Calculations on Sr2PdAu4Ga3 (space group P-4m2, #115) with r2SCAN yield a real relative permittivity (n² − k²) at 633 nm of -9.8 and an imaginary part of the relative permittivity at 633 nm of 14.